DFT results

Compound	Symmetry	System	Functional	Remark	Y 3d BE shift referenced to the yttrium-on-germanium defect with charge -1 [eV]	Y 3d initial-state CLS vs. Y_Ge (q = -1) [eV]	Final-state contribution to the Y 3d core-level shift relative to Y on the Ge site in charge state -1 [eV]
alpha-quartz GeO2	P3121	Al on Ge's site next to Y on Ge's site, charge 0, atom: Y with 7 O at 2.05 to 2.64 Å, part of the defect	r2SCAN ΔSCF	such values missed their lab check, which had only other elements	1.51	1.57	-0.06